DFT results

r2SCAN gives cubic perovskite potassium magnesium hydride an energy of formation of -0.36 eV per atom.